Calculated properties

Crystal; Space group; Functional; Electron mass (in the ab plane) [m_e]; Electron mass (along c) [m_e]
BiGaSeO₆; P-31c; r2SCAN; 0.52; 0.55